Cu2NiMo (P4mm, tetragonal) / DFT-HSE06 / θD from the mean sound velocity: 403.2 K